Computed values

* AlMo5 (space group Cmmm): SevenNet-l3i5 (machine-learned potential) frequency of the lowest Γ-point optical mode (negative values denote imaginary frequencies) 97.72 cm^-1
* ZrPdCu<sub>4</sub> (space group F-43m, #216): PET-OMat-S (machine-learned potential) frequency of the lowest Γ-point optical mode (negative values denote imaginary frequencies) 99.00 cm^-1
* MgCdZn<sub>2</sub>Se<sub>4</sub> (space group P3m1, #156): PET-OMat-S+D3(BJ) (machine-learned potential) frequency of the lowest Γ-point optical mode (negative values denote imaginary frequencies) 32.18 cm^-1, direction-averaged lattice contribution to the thermal conductivity at 300 K 5.140 W/m·K, phonon thermal conductivity κ<sub>ph</sub> in the plane normal to c at 300 K 5.818 W/m·K, c-axis component of the lattice thermal conductivity tensor at 300 K 3.785 W/m·K, lattice thermal conductivity (κ<sub>xx</sub> + κ<sub>yy</sub> + κ<sub>zz</sub>)/3 at 300 K with one isotope per element 5.308 W/m·K
* Sr<sub>4</sub>AsI<sub>5</sub> (space group C2/m, #12): DFT (r2SCAN) frequency of the lowest Γ-point optical mode (negative values denote imaginary frequencies) 28.85 cm^-1
* Ba<sub>2</sub>AgO<sub>3</sub> (space group Immm, #71): hybrid DFT (HSE06) frequency of the lowest Γ-point optical mode (negative values denote imaginary frequencies) 81.36 cm^-1
* Al<sub>2</sub>B<sub>4</sub>N<sub>3</sub>P<sub>3</sub> (space group C222, #21), -1.5% [100] uniaxial strain: DFT-PBEsol frequency of the lowest Γ-point optical mode (negative values denote imaginary frequencies) 173.4 cm^-1, direction-averaged lattice contribution to the thermal conductivity at 300 K 29.03 W/m·K, lattice thermal conductivity (κ<sub>xx</sub> + κ<sub>yy</sub> + κ<sub>zz</sub>)/3 at 300 K with one isotope per element 29.28 W/m·K
* Ag<sub>5</sub>BiF<sub>8</sub> (space group C2/m, #12): DFT-PBEsol frequency of the lowest Γ-point optical mode (negative values denote imaginary frequencies) -31.52 cm^-1, average electronic part of the relative permittivity 3.851, long-wavelength refractive index n<sub>∞</sub> averaged over polarisation directions 1.962
* W<sub>4</sub>MoC<sub>4</sub> (space group I4/m, #87), at the lattice parameters of Ta<sub>4</sub>MoC<sub>4</sub>: hybrid DFT (HSE06) frequency of the lowest Γ-point optical mode (negative values denote imaginary frequencies) 43.89 cm^-1
* Ge5Si2C (space group P3m1), +1.5% uniaxial strain along [11-20]: GFN1-xTB (tight binding) frequency of the lowest Γ-point optical mode (negative values denote imaginary frequencies) 48.93 cm^-1
* BSH (space group P2<sub>1</sub>/m, #11), at the lattice parameters of BSF: r2SCAN+D3(BJ) frequency of the lowest Γ-point optical mode (negative values denote imaginary frequencies) 75.08 cm^-1
* CaTa<sub>2</sub>O<sub>6</sub> (space group P4/mmm, #123): SevenNet-l3i5 (machine-learned potential) frequency of the lowest Γ-point optical mode (negative values denote imaginary frequencies) -59.38 cm^-1
* MnAlSi (space group I4mm, #107): DFT (r2SCAN) frequency of the lowest Γ-point optical mode (negative values denote imaginary frequencies) 313.9 cm^-1